[r2SCAN+rVV10 shifted to the HSE06 gap] C12H32S2Si4 (space group No. 2): refractive index at 589 nm for light polarized at 25° to b = 1.68, refractive index at 589 nm for light polarized at 15° to a = 1.69, refractive index at 589 nm at 42° to the c axis = 1.74
[r2SCAN+rVV10 shifted to the HSE06 gap] Cs3PuCl7 (space group No. 8): refractive index at 589 nm for light polarized at 20° to a = 1.74, refractive index along the b axis at 589 nm = 1.74, refractive index at 589 nm at 41° to the c axis = 1.80
[r2SCAN+rVV10 shifted to the HSE06 gap] C15H20O3 (space group No. 2): refractive index at 589 nm at 42° to the c axis = 1.61, refractive index at 589 nm for light polarized at 44° to b = 1.76, refractive index at 589 nm for light polarized at 40° to a = 1.80
[r2SCAN+rVV10 shifted to the HSE06 gap] C16H20N4O4 (space group No. 2): refractive index at 589 nm for light polarized at 15° to b = 1.61, refractive index at 589 nm at 49° to the c axis = 1.73, refractive index at 589 nm for light polarized at 35° to a = 1.88
[r2SCAN+rVV10 shifted to the HSE06 gap] CsNaO (space group No. 129): no(589 nm) = 1.95, n (E ∥ c, λ = 589 nm) = 1.97
[r2SCAN+rVV10 shifted to the HSE06 gap] RbUOBr4 (space group No. 12): refractive index along the b axis at 589 nm = 1.85, refractive index at 589 nm nearly normal to the bc plane = 1.97, refractive index at 589 nm at 9° to the c axis = 2.01
[r2SCAN shifted to the HSE06 gap] AgPdO2 (space group C2/m): refractive index at 589 nm for light polarized at 52° to a = 3.44, refractive index along the b axis at 589 nm = 3.57, refractive index at 589 nm at 25° to the c axis = 3.59
[r2SCAN+rVV10 shifted to the HSE06 gap] Nd2Br5 (space group No. 11): refractive index along the a axis at 589 nm = 1.93, n (E ∥ c, λ = 589 nm) = 2.20, refractive index along the b axis at 589 nm = 2.88
[r2SCAN shifted to the HSE06 gap] BaB4O6F2 (space group No. 9): RI (λ = 589 nm, ⊥ ab plane) = 1.42, refractive index along the a axis at 589 nm = 1.49, refractive index along the b axis at 589 nm = 1.49
[r2SCAN shifted to the HSE06 gap] cesium metaphosphate (space group No. 62): refractive index along the a axis at 589 nm = 1.54, refractive index along the b axis at 589 nm = 1.57, n (E ∥ c, λ = 589 nm) = 1.55
[r2SCAN shifted to the HSE06 gap] BaCuPdF6 (space group No. 5): refractive index at 589 nm at 28° to the c axis = 1.50, refractive index at 589 nm for light polarized at 30° to a = 1.54, refractive index along the b axis at 589 nm = 1.55
[r2SCAN shifted to the HSE06 gap] TlP3O9 (space group No. 9): refractive index at 589 nm for light polarized at 62° to a = 1.66, refractive index along the b axis at 589 nm = 1.67, refractive index at 589 nm at 23° to the c axis = 1.68